When Hg4Zn4TeSSe6 (space group Pm) is calculated with TM (remark: doubtful: it includes the strain energy of another functional's geometry), the formation energy referenced to the R3m phases of Zn2Hg2SSe3 and Zn2Hg2TeSe3 is 0.106 meV per atom.